Simulation summary

[the Boltzmann equation for a metal (r2SCAN, scaled by Ziman's formula, with PBEsol's spin-orbit correction)] rhombohedral Ta3ZrC4 (#166), spin-orbit: if heavy: phonon-limited resistivity at 77 K from the Ziman formula (r2SCAN, including any spin-orbit correction) = 3.88 μΩ·cm
[the Boltzmann equation for a metal (r2SCAN, scaled by Ziman's formula, with PBEsol's spin-orbit correction)] hexagonal HfNi2Sb (#194): phonon-limited resistivity at 77 K from the Ziman formula (r2SCAN, including any spin-orbit correction) = 8.73 μΩ·cm